Within r²SCAN, the (11-20) ordered Mg0.2Zn0.8S surface (R3m) (7.8 Å thick film) is found to have an electron affinity of 3.2 eV.
The (100) surface of CsTlP2S6 (Imm2) (7.1 Å film) was studied in PBE, where its electron affinity equals 3.7 eV.
Within PBEsol, the (11-20) In5 N2 P3 surface (R3m) (3.9 Å thick film) is found to have an electron affinity of 3.9 eV.
Within r²SCAN, the (11-20) wurtzite InSb surface (P63mc) (4.6 Å thick film) is found to have an electron affinity of 3.6 eV. In experiments on InSb (F-43m), the electron affinity is 4.6 eV.
A nanosheet of 3R-MoS2 (3 layers thick) was studied in LDA (remark: doubtful), where its electron affinity equals 4.4 eV. In experiments on MoS2 (P63/mmc), the electron affinity is 4 eV.
The (11-20) surface of MgZnO2 (R-3m) (7.5 Å film) was studied in HSE06@PBE, where its electron affinity equals 3.4 eV.
A nanosheet of ordered In0.5Ga0.5S (P-3m1) (1-layer-thick film) was studied in r2SCAN+D3(BJ) (remark: doubtful), where its electron affinity equals 4.0 eV.
The (11-20) surface of BaAgAs (P63/mmc) (9.0 Å film) was studied in r²SCAN, where its electron affinity equals 2.7 eV.
Within LDA, the (10-10) surface of GaAl5N6 (P31m) (4.7 Å film) is found to have an electron affinity of 3.8 eV.
Within r²SCAN, the (11-20) surface of SnGe3 (P3m1) (8.3 Å film, hydrogen-capped) is found to have an electron affinity of 3.4 eV.
Within PBEsol, the (1 1 0) B3 BeTe surface (13.9 Å thick film) is found to have an electron affinity of 3.8 eV.
the (0001) Sn surface (P63/mmc) (H-passivated thin film, t = 3.8 Å) was studied in RPBE, where its electron affinity equals 4.2 eV.